Computed values

[rev-vdW-DF2] reaction Rh(acac)(cod)* → Rh(cyclo[CH2CH2CHCHCH2CHCHCH])(acac)* + H* on Rh(111) precovered with 15.9 Zn per nm², 1.57 nm² cell, acac: acetylacetonate, cod: 1,5-cyclooctadiene (remark: this method missed its lab check on clean surfaces' barriers; it binds differently on the clean surface): coverage-induced shift of the transition-state energy from its clean-surface value, both relative to the gas phase = 2.71 eV
[optB88-vdW//rev-vdW-DF2] reaction Si3H8* → SiH3SiHSiH3* + H* on Ru/Si-terminated CsCl-type RuSi(110) precovered with 7.2 Cl per nm², surface cell area 0.97 nm² (remark: the same calculation in rev-vdW-DF2 missed its lab check on clean surfaces' barriers; the barrier may be too high, as the path starts above the reactants' lowest state; the surface itself rearranges; the clean surface was searched harder than the layer): coverage-induced shift of the transition-state energy from its clean-surface value, both relative to the gas phase = 1.67 eV
[PBE0-D3(BJ)/SMD//B3LYP-D4] breaking of the Si-N bond of Si(OSiH3)2(NH2)-NHSiH3 by HF together with HCl in water (silicon oxynitride cluster model), associative mechanism, 3 additional explicit waters, preformed etchant complex at 1 mol/L (remark: this method missed its lab check): relative free energy ΔG of the adduct INT3 at 25 °C with the separated reactants as reference = -65.3 kJ mol⁻¹, Gibbs free energy of the fourth transition state (Si-N bond cleavage) relative to the separated reactants at 25 °C = -34.2 kJ mol⁻¹, ΔG of the product complex vs. separated reactants (25 °C) = -93.3 kJ mol⁻¹
[r2SCAN meta-GGA] WO3 [P21/c], interstitial Au (remark: this charge state isn't settled): Bader charge on Au for defect charge state q = +4 = 1.45 e, Bader charge on Au for defect charge state q = +3 = 1.23 e, Bader charge on Au for defect charge state q = +1 = 0.67 e
[r2SCAN with a full core hole] In-Ga-Zn oxide (amorphous, 3:1:1 metal atomic ratio), O atom (of a hydroxyl; neighbours Zn at 2.02 Å (which has 4 O), In at 2.19 Å (6 O), In at 2.35 Å (6 O); H at 0.990 Å; 0.99 Å from the defect) at interstitial H (charge +1; as a hydroxyl; nearest metals Zn at 2.3 Å, In at 2.6 Å, In at 2.6 Å, In at 2.6 Å and In at 3.0 Å), 1 eV smearing, energy calibration from the experimental ZnO peak position (remark: not checked against measurements; a learned potential made the glass; the structure isn't a minimum in HSE06; includes a lasting rearrangement of the glass): absorption cross-section at the only O K-edge peak = 1.29 Mb
[r2SCAN+rVV10] a shorted capacitor of wurtzite Al0.67Sc0.33N (0001) between Ti-ended TiN(111) electrodes, 8 cation planes thick, ordered alloy with zigzag chains of the rarer cation, rock-salt TiN strained to fit the film, abrupt single-domain model, with 1 N removed and 1 O added for each outermost cation at its top interface, polarized away from the top interface (remark: not checked against measurements; the electrode is strained by up to 5.6%): out-of-plane polarisation at the film centre normalised to the bulk value = 104 %
[TASK] V_N–H complex near the pseudomorphic Al0.25Ga0.75N/GaN(0001) interface, 1.0 Å into the Al0.25Ga0.75N from interface 1, the Ga face, (0001), of GaN against Al0.25Ga0.75N (remark: one site in one model; the passivant doesn't stay bonded at the defect; the same calculation in HSE06 missed its lab check): E(+2/0) − EV, with EV of GaN = 1.93 eV
[r2SCAN meta-GGA] gallium nitride (GaN), As_{N}-Be_{Ga} complex, charge +1, Cs symmetry, local vibrational mode: the highest of 7 (remark: the structure may be metastable in r2SCAN; the structure changed as it relaxed; may lie within the host's longitudinal optical band): kinetic energy distribution (KED) fraction for the Be atom in the defect = 0.47, fraction of the mode's kinetic energy on an N atom 1.70 Å from the defect's Be (larger fraction of 2 such atoms) = 0.18, mode kinetic energy fraction on N at 1.70 Å from the defect Be atom (lower value of 2 such neighbors) = 0.12, fraction of the mode's kinetic energy on one N atom 1.71 Å from the defect Be atom = 0.03, angle between the c axis and the displacement of the defect Be atom = 38 degrees
[PW6B95-D3(BJ)//ωB97X-D3(BJ)] intermediate of the gas-phase ligand exchange Cu(hfac)(cod) + BH3 → CuH(cod) + BH2OC(CF3)(CHC(CF3)(O)), singlet, with both the old and the new bonds; cod: 1,5-cyclooctadiene, hfac: hexafluoroacetylacetonate (remark: not checked against measurements): ΔH(298 K) relative to separated reactants = -88.8 kJ mol⁻¹
[PBEsol on HSE06 geometries] monoclinic hafnium oxide, Br_{O} defect, charge +2, spin 1/2, on the O site with 3 Hf at a mean 2.08 Å, about C1 symmetry, nucleus: O with 4 Hf at 2.17 to 2.28 Å, 4.89 Å from the atom with the most spin (remark: this charge is never the stable one): isotropic hyperfine parameter a for ¹⁷O = -6.04 MHz, anisotropic ¹⁷O hyperfine coupling constant b (A∥ = a + 2b) = -6.00 MHz, ¹⁷O nuclear quadrupole coupling e²Qq/h = -0.63 MHz, atomic spin population (Voronoi partitioning) = 0.039 electrons
[HISS] interstitial O near the interface of HfO2/SiO2 on Si(110), 1.1 Å into the amorphous HfO2 from interface 3, the second interface of SiO2 with HfO2, bonded to 3 Hf + 1 O at charge 0, bonded to 2 Hf at charge -2, Fermi level at the VBM of Si, against O2 molecules (remark: one site in one model; its depth differs with its charge; not checked against measurements): ΔHf (q = -2) = 0.34 eV
[RPBE//rev-vdW-DF2] Cl transfer to the surface (AlCl3* → AlCl2* + Cl*) on the Al-terminated Al3Ti(110) slab with a preadsorbed Ti layer of 17.9 atoms nm⁻², surface cell area 1.4 nm² (remark: the surface itself rearranges; the program warned about an electronic state): transition-state energy relative to the gas-phase reactant = -2.47 eV, coverage-induced shift of the transition-state energy from its clean-surface value, both relative to the gas phase = -1.50 eV
[ωB97M-V//r2SCAN+rVV10] SiHMe3 adsorbed on bare Cu2O(111), coverage 0.81 per nm², reacted: split into SiC3H9 (on O) and OH (with O from the surface, unbound), 1 Si-H bond opened (remark: not checked against measurements; other products may be lower): reactive adsorption energy from the gas (negative if exothermic) = -2.09 eV
[RPBE] titanium nitride (TiN) [Fm-3m, no. 225], ordered alloy formed by replacing 1 out of every 8 Ti atoms with Ta, neutral Ti7TaN8 cell of symmetry Fm-3m, in tension along [100], other stresses relaxed: tensile stress (true) at 15% extension = 27.6 GPa
[HSE06 on r2SCAN geometries] amorphous In-Ga-O with In:Ga = 1:5, H atom (neighbours Ga at 1.61 Å (which has 3 O), In at 1.97 Å (5 O); nearest O at 2.54 and 2.55 Å) at an O vacancy holding one H (charge +1; as H on metal; the missing O was bonded to 1 In and 2 Ga; nearest metals Ga at 1.7 Å, In at 2.1 Å, Ga at 2.3 Å, Ga at 3.2 Å and Ga at 3.4 Å) (remark: such values missed their lab check, which had only other elements; a learned potential made the glass): quadrupolar coupling C_Q(²H) = 0.084 MHz, quadrupolar asymmetry parameter ηQ = 0.12
[r2SCAN meta-GGA] polar orthorhombic (Pca21) ZrO2 with La on 6.25% of the cation sites and Nb on 6.25% of the cation sites, (001) film at +2% biaxial strain, one quasi-random Zr28La2Nb2O64 cell, uniform polarization reversal with the polar and spacer layers swapping roles (remark: not checked against measurements): ferroelectric switching barrier = 2.5 meV per formula unit, energy offset of the reversed-polarization state from the starting state, without dopant migration = -2.5 meV per formula unit, Psp (half the switching charge along c) = 37.5 μC/cm2
[HSE06 (partly with r2SCAN force constants) + T-matrix and Boltzmann transport] cubic boron arsenide [F-43m, no. 216], W_{i} defect, electrically neutral, 1x10^20 defects/cc (remark: the same calculation in r2SCAN missed its lab check; from a small supercell, whose images affect the defect strongly): mean phonon scattering rate at 1.5 THz due solely to defect-induced IFC changes = 2.3 ns⁻¹, mean phonon scattering rate at 2 THz due solely to defect-induced IFC changes = 11 ns⁻¹, mean phonon scattering rate at 3 THz due solely to defect-induced IFC changes = 400 ns⁻¹, mean phonon scattering rate at 4 THz due solely to defect-induced IFC changes = 95 ns⁻¹, mean phonon scattering rate at 6 THz due solely to defect-induced IFC changes = 130 ns⁻¹, mean phonon scattering rate at 8 THz due solely to defect-induced IFC changes = 160 ns⁻¹
[ωB97X-D3(BJ)] product complex of the gas-phase ligand exchange Cu(iPr-amd) + TiCl4 → CuCl + Ti(iPr-amd)Cl3, singlet; iPr-amd: N,N'-diisopropylacetamidinate: Cu-N bond length (bond that breaks during the reaction) = 3.00 Å, Mayer bond order of the reaction's scissile Cu–N bond = 0.00, Ti-Cl bond length (bond that breaks during the reaction) = 4.06 Å, Mayer bond order of the reaction's scissile Ti–Cl bond = 0.03, Cu–Cl distance (bond formed in the reaction) = 2.11 Å, Cu–Cl Mayer BO (bond made in the reaction) = 0.86
[r2SCAN meta-GGA] Cu on the Si site at the coincidence interface between B20 CoSi(001) and Ti-terminated TiN(111), on the highest-compression Si site, 1 solute per 1.15 nm², 6:15 surface-cell ratio, 0° in-plane rotation, TiN under 1.5% and -2.4% strain (remark: not checked against measurements; an idealized interface, with no sites tried inside the TiN; r2SCAN probably overstates its magnetism; the host has moments that may be an artifact; the interface was relaxed in a higher electronic state): segregation energy relative to a substitutional site in bulk CoSi (negative = favorable segregation) = -0.06 eV
[optB88-vdW//rev-vdW-DF2] CH3CH2I(ads) → CH3CHI(ads) + H(ads) on Ru(0001) at a CH2CHCHCH2 precoverage of 2.0 nm⁻², surface cell area 1.02 nm² (remark: the same calculation in rev-vdW-DF2 missed its lab check on clean surfaces' barriers; only an estimate, as no saddle converged; the clean surface's value is doubtful; further bonds break past the saddle; the top lies below the separated reactants or products): coverage-induced shift of the transition-state energy from its clean-surface value, both relative to the gas phase = 0.53 eV
[HSE06 hybrid DFT] cubic lanthanum oxide, W_{i} defect (remark: a lower state may be missing; spin-orbit coupling matters here, and is left out; less sure for a partly filled d or f shell; r2SCAN misplaces the host's 4f levels; the host's gap may be too narrow; this method missed its lab check): (+1/0) defect level above the top of the valence band = 3.97 eV, (+1/0) defect level below the bottom of the conduction band = 0.98 eV
[HSE06 ΔSCF on r2SCAN+rVV10 geometries] bixbyite In2O3 exposing an adsorbate-free (111) plane, C atom (bonded to 3 H and N; one of 8 alike) of intact adsorbed Hf(NMe2)4, coverage 0.56 × 10¹⁴ cm⁻² (remark: its lab check passed, but had no case like this): C 1s BE (vs. E_vac of the adsorbate-free surface, one-point calibration to experiment) = 290.84 eV
[ωB97M-V/SMD//B3LYP-D4] aqueous B(OH)2-OSi(OH)3 + H2O reaction (B-O cleavage, borosilicate glass cluster model), associative route in pure H₂O, 2 explicit waters in addition to the reactants (remark: this method missed its lab check): relative electronic energy of intermediate 3 (adduct, separated reactants as zero) = 7.5 kJ mol⁻¹, electronic energy of the fourth transition state relative to the separated reactants (B-O breaks and H transfer) = 10.5 kJ/mol, electronic energy of the product complex relative to the isolated reactants = -45.5 kJ mol⁻¹
[HSE06 on r2SCAN+rVV10 geometries] layered hexagonal (held flat) AlN with Li on 4.17% of the cation sites and Ta on 4.17% of the cation sites, stress-free, one quasi-random Al44Li2Ta2N48 cell (remark: not checked against measurements): valence-band-edge shift from the wurtzite phase, referenced to the anions = 0.57 eV, ΔEc relative to wurtzite (anion-aligned) = -0.15 eV
[ωB97X-D3(BJ)] intermediate minimum on the potential energy surface for the gas-phase ligand exchange BBr3 + Al(CH3)2Cl → BBr2Cl + Al(CH3)2Br, singlet state, after bond formation but before bond cleavage: B-Br bond length (bond that breaks during the reaction) = 2.11 Å, Mayer bond order of the reaction's scissile B–Br bond = 0.83, Al-Cl bond length (bond that breaks during the reaction) = 2.33 Å, Mayer bond order of the reaction's scissile Al–Cl bond = 0.58, B–Cl distance (bond formed in the reaction) = 1.93 Å, B–Cl Mayer BO (bond made in the reaction) = 0.85
[DFT (PBEsol)] a single Mg adatom on Al(111) (remark: the same calculation in r2SCAN+rVV10 missed its lab check on metal adatoms): ΔE_ads from the free atom (negative = exothermic) = -1.203 eV
[ωB97X-D3(BJ)] the gas-phase protolysis SiF4 + CH3SH → SiF3SCH3 + HF: Δ‡S at 298 K and 1 bar (singlet PES, referenced to separated reactants) = -149.4 J/(mol K), ΔZPVE from the separated reactants to the singlet TS = -2.3 kJ mol⁻¹
[LAK on r2SCAN geometries] In-Ga-Zn oxide (amorphous, 2:1:3 metal atomic ratio), In atom (bonded to 5 O; to 6 O without the defect; 2.42 Å from the defect) at an O vacancy (charge 0; the missing O was bonded to 3 In and 1 Zn; nearest metals In at 1.9 Å, Zn at 2.3 Å, In at 2.4 Å, In at 2.5 Å and Zn at 2.8 Å) (remark: such values missed their lab check, which had only other elements; a learned potential made the glass; it may ionize in a larger cell): ¹¹⁵In NQCC (C_Q) = 171 MHz
[r2SCAN meta-GGA] amorphous Ga-Zn-O with Ga:Zn = 1:1, O atom (bonded to 3 Ga; 3.76 Å from the defect) at an O vacancy holding one H (charge +1; as H on metal; the missing O was bonded to 1 Ga and 2 Zn; nearest metals Zn at 2.0 Å, Ga at 2.1 Å, Zn at 2.3 Å, Ga at 2.9 Å and Ga at 3.2 Å) (remark: such values missed their lab check; a learned potential made the glass; the sign means little, as η is near 1): C_Q(¹⁷O) = -4.16 MHz, quadrupolar asymmetry parameter ηQ = 0.90
[r2SCAN meta-GGA] Zn2SnO4 (P4122) with Mo on 6.25% of the Zn sites (1.5×10²¹ cm⁻³), periodic array of neutral dopants, site beside 6 O, at the undoped r2SCAN lattice, no spin-orbit coupling (remark: not checked against measurements): theoretical centre of gravity of the majority-spin impurity band in the band gap above the top of the valence band = 1.89 eV, theoretical lowest energy of the dopant-induced majority-spin band in the gap, referenced to the top of the valence band = 1.69 eV, theoretical upper limit of the majority-spin band of impurity gap states above the valence-band maximum (VBM) = 2.04 eV, degree of filling of the spin-majority impurity band in the forbidden gap = 100 %, Mo character of the majority-spin in-gap impurity band = 78 %, weight of the majority-spin in-gap impurity band on the neighbors of Mo = 13 %
[r2SCAN meta-GGA] substitutional Ti on the Co sublattice at the Σ5 (310)/[001] STGB in fluorite CoSi2, solute on the Co site 0.2 Å away from the interface plane, boundary area of 0.89 nm² per solute atom (remark: not checked against measurements; a lower, rearranged form isn't counted): segregation energy from its most stable form, off the lattice sites beside an empty Co site, in bulk CoSi2 (negative if bound) = -1.56 eV
[DD-PBE0 on HSE06 geometries] germanium (Ge), Al_{Ge}-N_{Ge} complex, at the measured lattice, charge -1, spin 1/2, about Cs symmetry, nucleus: Ge with 4 Ge at 2.45 Å, 6.2 Å from the atom with the most spin, mean of 2 alike (remark: this charge is never the stable one; the isotropic part lacks core polarization): isotropic component of the germanium-73 hyperfine tensor = -10.1 MHz, ⁷³Ge dipolar hyperfine constant T (A∥ = a_iso + 2T) = -1.03 MHz